DFT results

r²SCAN predicts that N2 Pt1 Th2 in P-3m1 has a magnetic moment of 0.00 μB per atom.
r2SCAN+U+rVV10 predicts that the (2 3 0) facet of Li3 O4 V1 in Pmn2_1 has a surface formation energy of 0.68 J m-2.
r²SCAN gives O4 Pa1 Sm1 in Fd-3m (remark: 4f moments left out) a magnetic moment of 0.00 μB per atom.
r2SCAN+rVV10 predicts that Rh5InAs2 in Pbam has a formation energy from the elements of -0.27 eV/atom.
r²SCAN predicts that Ni3 U1 in P-4m2 (remark: the magnetic order is undecided) has a max. atomic moment of 1.89 μB, a magnetization of 0.38 T, an absolute value of the spin polarization at EF of 61 % and an energy change from FM to the most stable non-FM ordering of 4 meV per magnetic atom.
r2SCAN+U predicts that Ba7 Bi1 Cu4 Ir4 O24 in P-1 has an atomic volume of 13.4 Å³ per atom.
r2SCAN+rVV10 gives BaIr2As2 in I4/mmm an atomic volume of 21.2 Å³ per atom.
r²SCAN predicts that Mo2 N5 Ti2 in C2/m has an atomic volume of 10.2 Å³ per atom.